Simulation summary

Compound & Space group & Case & Functional & Remark & Result \\
\hline
CsLi3Ta4Se12 (cesium lithium tantalum selenide) & Im-3 & - & HSE06 hybrid DFT & - & strong optical absorption onset E_onset at 10 μm⁻¹ 0.256 eV; power reflection coefficient at 589 nm 50.24 %; index of refraction at 589 nm 3.481; extinction coefficient k at 589 nm 2.811; index of refraction at 193 nm 1.962; extinction coefficient k at 193 nm 0.962 \\
PdAu6In2 intermetallic & C2/m & - & r2SCAN meta-GGA & - & V/N 17.9 A^3/atom \\
Pb2MnZnO2SeS & P3m1 & - & DFT (PBEsol) & - & formation energy -0.86 eV per atom \\
C4H10N12O8 & C2/c & at 6 GPa & HSE06+D3(BJ) & - & calculated minimum direct energy gap 4.389 eV; directional harmonic mean hole mass ⟨1/m_h*⟩⁻¹ 1.819 m₀ \\
Sn7S5Se2 & C2/m & on the lattice of Cd7S5Se2 & DFT (PBEsol) & - & mean nearest-neighbour (NN) spacing 2.715 Å; ⟨d⟩ from the Sn site to its 6 NNs 2.735 Å \\
UCo4In intermetallic & F-43m & - & r2SCAN meta-GGA & doubtful & density of electronic states g(E) within roughly 0.2 eV on either side of the Fermi level 1.165 states/eV per atom; spin polarisation near the Fermi level -48.87 %; highest spin moment of any atom 2.329 μB \\
BaZrIrAl intermetallic & F-43m & - & HSEsol & doubtful: the gap is so narrow that the bands may be inverted & effective mass of electrons 0.21 m₀ \\
FePd6Sb (iron palladium antimonide) & P4/mmm & - & PET-OMat-S (machine-learned potential) & - & incompressibility 149 GPa \\